DFT results

## SiO2 on (001)-oriented Si, Si atom (bonded to 4 Si at 2.35 to 2.36 Å; 8.8 Å into the Si from the interface) in a stack
PBEsol ΔSCF on HSE06 geometries results
remark: atoms' shifts narrowly missed their lab check; one small model of the interface; the frozen core made Si's shifts 12% too large in test molecules
core-level Si 2p binding-energy shift (relative to the mean line inside the Si): 0.00 eV
initial-state part of the Si 2p shift (relative to the mean line inside the Si): 0.00 eV
final-state (screening) part of the Si 2p shift (relative to the mean line inside the Si): 0.00 eV

## diamond cubic Si, N on a lattice site adjacent to F at an interstitial site, charge 0, atom: Si with 1 N at 1.84 Å and 3 Si at 2.34 to 2.45 Å, 1.8 Å from the defect
r²SCAN ΔSCF results
remark: such values missed their lab check; one k-point can split like atoms by about 0.3 eV; the frozen core may make Si's shifts 10 to 20% too large
core-level Si 2p binding-energy shift (relative to the perfect crystal): 0.91 eV
initial-state part of the Si 2p shift (relative to the perfect crystal): 0.85 eV
final-state (screening) part of the Si 2p shift (relative to the perfect crystal): 0.06 eV

## SiO2-covered 4H-SiC(11-20), Si atom (bonded to 4 C at 1.83 to 1.88 Å; 2.6 Å from the defect's centre; 5.1 Å into the 4H-SiC from the interface) at interstitial C (charge +1; spin moment 1 μB; 7.3 Å into the 4H-SiC from the interface) in a stack
HSE06 ΔSCF results
remark: atoms' shifts narrowly missed their lab check; one small model of the interface; the mean of any spin-split line; the frozen core made Si's shifts 12% too large in test molecules
core-level Si 2p binding-energy shift (relative to the same atom without the defect): 0.45 eV